When the etch step (*O)3SiF + HCl(g) + NH3(g) → (*O)2SiClF + *OH + NH3(g) (HCl breaking the Si-O back bond, with NH3 as the proton's relay) on amorphous SiO2 with 4.1 OH per nm² (at the Si that starts bonded to F at 1.58, O at 1.60, O at 1.61 and O at 1.63 Å, whose 1.63 Å bond breaks, 1.45 nm² cell) is calculated with transition-state theory on HSE06-D3(BJ)//r²SCAN+rVV10 with a ωB97M-V cluster correction (remark: r2SCAN+rVV10 missed its lab check on barriers; a higher saddle may lie on the way; a proton is already shared or passed in the adsorbed state; one patch of a glass that a learned potential made; one site of one small amorphous model; the reference surface relaxed to a lower form; the saddle covers only a later part of the step; the surface is metastable, as it has a lower form), the log10 of the rate constant in s⁻¹ for reaction from the adsorbed state at 25 °C is -11.3, the log10 of the rate constant in s⁻¹ for reaction from the adsorbed state at 250 °C is -1.1 and the log10 of the rate constant in s⁻¹ for reaction from the adsorbed state at 600 °C is 4.5.